DFT results

Calculations on the (110) surface of CrFeSb4 in P2/m (8.3 Å film) with HSE12s yield a work function φ of 4.53 eV.